Simulation summary

compound  case  method  remark  apparent activation energy relative to the separated reactants [eV]  energy barrier with respect to the adsorbed state [eV]
amorphous SiO2 film surface with an areal OH density of 4.1/nm²  reaction [CHO2]* + Ru(EtCp)2 → EtCp* + [CHO2]Ru(EtCp) (Ru(EtCp)2 = bis(ethylcyclopentadienyl)ruthenium) at a full inhibitor layer of HCOOH (bound by HCOOH + OH* → CHO2* + H2O; 4.1 per nm²), less one molecule per cell,, A = 1.45 nm² per cell  optB88-vdW//r2SCAN+rVV10  not checked against measurements; from a constrained structure, not a true saddle; one patch of a glass that a learned potential made; the constraint may raise the top; the slab has a lower form  2.25  3.28